Calculated properties

Within r²SCAN+rVV10, Pb1 Se4 Sr3 (No. 47) is found to have an energy spacing of the two uppermost valence bands of 0.69 eV. Li3 S8 Sc3 Ti1 (No. 166) was studied in DFT-r2SCAN, where its energy spacing of the two uppermost valence bands equals 0.00 eV. Within DFT-r2SCAN, α-Si3N4 (P31c) is found to have an energy spacing of the two uppermost valence bands of 0.29 eV. Within r²SCAN+rVV10, Cs2 S4 U1 (No. 139) is found to have an energy spacing of the two uppermost valence bands of 0.00 eV. Au1 Li2 Np1 O6 (No. 12) was studied in DFT-r2SCAN, where its energy spacing of the two uppermost valence bands equals 0.04 eV. Within DFT-r2SCAN, Cl2 F2 Sr1 (No. 12) is found to have an energy spacing of the two uppermost valence bands of 0.32 eV. Br2 H6 Mg1 N2 (No. 62) was studied in r²SCAN+rVV10, where its energy spacing of the two uppermost valence bands equals 0.07 eV. Ac1 Ca2 K1 Te4 (No. 10) was studied in r²SCAN+rVV10, where its energy spacing of the two uppermost valence bands equals 0.01 eV. Bi3 Cl2 O4 Tl1 (No. 38) was studied in r²SCAN+rVV10, where its energy spacing of the two uppermost valence bands equals 0.81 eV. Within DFT-r2SCAN, Al1 F5 Pb1 (No. 87) is found to have an energy spacing of the two uppermost valence bands of 0.00 eV. Within r²SCAN+rVV10, BaY2Te4 (Cmcm) is found to have an energy spacing of the two uppermost valence bands of 0.00 eV. Al2 Ca3 N4 (No. 19) was studied in DFT-r2SCAN, where its energy spacing of the two uppermost valence bands equals 0.00 eV. CsK2InCl4 (P2/m) was studied in r²SCAN+rVV10, where its energy spacing of the two uppermost valence bands equals 1.26 eV. C17H8F3N5 (No. 2) was studied in r²SCAN+rVV10, where its energy spacing of the two uppermost valence bands equals 0.01 eV. Within r²SCAN+rVV10, Ag1 Bi2 F1 O3 (No. 11) is found to have an energy spacing of the two uppermost valence bands of 0.91 eV. K1 P2 Pa1 (No. 166) was studied in r²SCAN+rVV10, where its energy spacing of the two uppermost valence bands equals 0.19 eV. Ba1 N3 Na1 U1 (No. 15) was studied in DFT-r2SCAN, where its energy spacing of the two uppermost valence bands equals 0.51 eV. C14H4N2O8Pb2 (No. 15) was studied in r²SCAN+rVV10, where its energy spacing of the two uppermost valence bands equals 0.00 eV. Within r²SCAN+rVV10, BaYAlTe4 (P21/m) is found to have an energy spacing of the two uppermost valence bands of 0.41 eV. Within DFT-r2SCAN, Ag2 Ge1 S2 Se2 Sr1 (No. 5) is found to have an energy spacing of the two uppermost valence bands of 1.74 eV. C24H20AlCl4P (No. 82) was studied in r²SCAN+rVV10, where its energy spacing of the two uppermost valence bands equals 0.00 eV. Within DFT-r2SCAN, Ba1 O6 P2 Rb2 (No. 12) is found to have an energy spacing of the two uppermost valence bands of 0.55 eV. Sr3Sc2O5Te (P4/mmm) was studied in DFT-r2SCAN, where its energy spacing of the two uppermost valence bands equals 0.96 eV. Within r²SCAN+rVV10, Ba2CaIn2As4 (C2/m) is found to have an energy spacing of the two uppermost valence bands of 0.32 eV. Within r²SCAN+rVV10, BaMg5Sb4 (P-3m1) is found to have an energy spacing of the two uppermost valence bands of 0.13 eV. Nb2 O15 Ti2 Y4 (No. 44) was studied in DFT-r2SCAN, where its energy spacing of the two uppermost valence bands equals 0.05 eV. Rb2InGaBr6 (Fm-3m) was studied in r²SCAN+rVV10, where its energy spacing of the two uppermost valence bands equals 1.63 eV. Cd1 Mg6 O8 Zn1 (No. 123) was studied in DFT-r2SCAN, where its energy spacing of the two uppermost valence bands equals 0.35 eV. BaAl2H8 (R-3m) was studied in DFT-r2SCAN, where its energy spacing of the two uppermost valence bands equals 0.61 eV. Br6 K1 Na1 Te1 (No. 149) was studied in r²SCAN+rVV10, where its energy spacing of the two uppermost valence bands equals 0.31 eV. Within r²SCAN+rVV10, C9H13Cl2N3O (P-1) is found to have an energy spacing of the two uppermost valence bands of 0.07 eV. Within r²SCAN+rVV10, Cs2 Se3 Ti1 (No. 63) is found to have an energy spacing of the two uppermost valence bands of 0.00 eV.